DFT results

Crystal	Symmetry	Theory	Mean atomic volume [Å³/atom]
scheelite SrWO4	I41/a	DFT (PBE)	15